Computed values

[r²SCAN molecular dynamics] Si3N4, recoiling N atom, β-Si3N4 structure, off the threefold axes, bonded to 3 Si, 182-atom cell at 0 K, kicked about 3° off [-1010], 55° from pointing at a bonded neighbour, on a line that passes 0.5 Å from the N atom 4.1 Å ahead, one trajectory after a recoil of 17.2 eV: excess potential energy over the defect-free crystal at t = 2.96 fs = 1.81 eV, excess potential energy over the defect-free crystal at t = 3.73 fs = 2.65 eV, excess potential energy over the defect-free crystal at t = 5.35 fs = 4.24 eV, excess potential energy over the defect-free crystal at t = 7.97 fs = 6.03 eV, excess potential energy over the defect-free crystal at t = 11.92 fs = 8.87 eV, excess potential energy over the defect-free crystal at t = 18.21 fs = 11.86 eV
[RPBE on r²SCAN geometries] silicon carbide (SiC) in P6_3mc, no. 186, struck C lattice atom, single 22.6 eV recoil event, 4H structure, one of the nonequivalent lattice sites, 4-fold coordinated by Si, 192-atom simulation cell, T = 0 K, initial velocity along [-0.03 -0.97 1 0.8] at 57° to a nearest-neighbor direction, aimed 1.6 Å wide of the Si atom 4.1 Å ahead (remark: not checked against measurements): maximum potential energy along the trajectory relative to the perfect crystal = 18.67 eV
[HSE06 on r²SCAN geometries] SiO2, recoiling O atom, α-quartz structure, bonded to 2 Si, 180-atom cell at 0 K, kicked about 3° off [0001], 68° from pointing at a bonded neighbour, on a line that passes 1.2 Å from the O atom 3.0 Å ahead, one trajectory after a recoil of 14.3 eV (remark: not checked against measurements): maximum potential energy along the trajectory relative to the perfect crystal = 12.14 eV
[PBEsol on r²SCAN geometries] Si in Fd-3m, recoiling Si atom, bonded to 4 Si, 144-atom cell at 0 K, kicked along [-1 -0.32 -0.49], 54° from pointing at a bonded neighbour, on a line that passes 0.6 Å from the Si atom 4.5 Å ahead, one trajectory after a recoil of 15.7 eV (remark: not checked against measurements): maximum potential energy along the trajectory relative to the perfect crystal = 11.66 eV
[r²SCAN molecular dynamics] AlN in P63mc, recoiling Al atom, wurtzite structure, bonded to 4 N, 192-atom cell at 0 K, kicked along [-0.51 0.89 -0.38 -1], 42° from pointing at a bonded neighbour, on a line that passes 0.5 Å from the N atom 4.3 Å ahead, one trajectory after a recoil of 51.4 eV: excess potential energy over the defect-free crystal at t = 3.52 fs = 4.64 eV, excess potential energy over the defect-free crystal at t = 4.72 fs = 7.37 eV, excess potential energy over the defect-free crystal at t = 7.21 fs = 10.77 eV, excess potential energy over the defect-free crystal at t = 10.57 fs = 15.32 eV, excess potential energy over the defect-free crystal at t = 15.88 fs = 17.39 eV, excess potential energy over the defect-free crystal at t = 23.79 fs = 25.89 eV
[HSE06 on r²SCAN geometries] carbon (C) in Fd-3m, no. 227, struck C lattice atom, PKA coordinated by 4 C, 184-atom supercell, 0 K, recoil direction [-1 0.19 0], 47° from the direction to a bonded neighbor, impact parameter 0.7 Å with the C atom 3.5 Å ahead, single trajectory, PKA energy 35.7 eV (remark: not checked against measurements): maximum potential energy along the trajectory relative to the perfect crystal = 29.75 eV
[HSE06 on r²SCAN geometries] ordered Si0.5Ge0.5 in F-43m, no. 216, struck Si lattice atom, primary knock-on atom with 4 bonds to Ge, initial kinetic energy 22.6 eV, directed along [1 1 0.17], 28° from head-on with a bonded neighbor, aimed 0.5 Å wide of the Si atom 3.9 Å ahead, one 144-atom simulation at 0 K (remark: not checked against measurements): maximum potential energy along the trajectory relative to the perfect crystal = 18.03 eV
[RPBE on r²SCAN geometries] Ge in Fd-3m, recoiling Ge atom, bonded to 4 Ge, 144-atom cell at 0 K, kicked along [-0.04 -0.73 1], 35° from pointing at a bonded neighbour, on a line that passes 0.6 Å from the Ge atom 4.0 Å ahead, one trajectory after a recoil of 51.4 eV (remark: not checked against measurements): maximum potential energy along the trajectory relative to the perfect crystal = 32.13 eV
[PBEsol on r²SCAN geometries] aluminum oxide (Al2O3), struck Al lattice atom, corundum phase, 190 atoms, 0 K, one run, recoil atom 6-fold coordinated by O, initial kinetic energy 27.1 eV, directed at ≈3° to [0001] and 46° to the vector toward a coordinating atom, along a line passing 0.1 Å from the Al atom 2.6 Å in front (remark: not checked against measurements): maximum potential energy along the trajectory relative to the perfect crystal = 16.83 eV
[r²SCAN molecular dynamics] magnesia (MgO) in Fm-3m, no. 225, struck Mg lattice atom, PKA coordinated by 6 O, 184-atom supercell, 0 K, recoil direction [0.39 -0.47 -1], 32° from the direction to a bonded neighbor, impact parameter 1.1 Å with the O atom 1.8 Å ahead, single trajectory, PKA energy 61.6 eV: excess potential energy over the defect-free crystal at t = 33.99 fs = 37.14 eV, excess potential energy over the defect-free crystal at t = 50.71 fs = 39.79 eV, excess potential energy over the defect-free crystal at t = 78.89 fs = 40.02 eV, excess potential energy over the defect-free crystal at t = 114.62 fs = 36.78 eV, excess potential energy over the defect-free crystal at t = 173.06 fs = 32.22 eV, excess potential energy over the defect-free crystal at t = 256.71 fs = 24.53 eV
[PBEsol on r²SCAN geometries] gallium(III) nitride (GaN) in P6_3mc, no. 186, struck Ga lattice atom, hexagonal wurtzite lattice, struck atom bound to 4 nitrogen atoms, cell of 192 atoms at 0 K, knocked away from one of them at roughly 3° to the bond line, 67° from heading straight for a bonded atom and 72° from the hexagonal axis, initial line of flight missing the gallium atom 4.3 Å ahead by 1.3 Å, a single recoil of 24.8 eV (remark: not checked against measurements): maximum potential energy along the trajectory relative to the perfect crystal = 18.41 eV
[r²SCAN molecular dynamics] HfO2, recoiling O atom, monoclinic baddeleyite structure, axes a < b < c, β = 99°, bonded to 4 Hf, 192-atom cell at 0 K, kicked along [-1 0.34 0.28], 20° from pointing at a bonded neighbour, on a line that passes 0.7 Å from the Hf atom 2.0 Å ahead, one trajectory after a recoil of 29.7 eV (remark: the pseudopotentials are a few % off in the closest collision): excess potential energy over the defect-free crystal at t = 311.86 fs = 14.13 eV, excess potential energy over the defect-free crystal at t = 469.35 fs = 11.41 eV, excess potential energy over the defect-free crystal at t = 701.85 fs = 8.90 eV
[r²SCAN molecular dynamics] gallium(III) arsenide (GaAs) in F-43m, no. 216, struck As lattice atom, PKA coordinated by 4 Ga, 144-atom supercell, 0 K, recoil direction [0.17 -1 0.01], 48° from the direction to a bonded neighbor, impact parameter 1.6 Å with the Ga atom 4.4 Å ahead, single trajectory, PKA energy 15.7 eV: excess potential energy over the defect-free crystal at t = 6.57 fs = 0.95 eV, excess potential energy over the defect-free crystal at t = 8.39 fs = 1.49 eV, excess potential energy over the defect-free crystal at t = 12.16 fs = 2.78 eV, excess potential energy over the defect-free crystal at t = 18.21 fs = 4.61 eV, excess potential energy over the defect-free crystal at t = 27.2 fs = 5.67 eV, excess potential energy over the defect-free crystal at t = 39.64 fs = 6.72 eV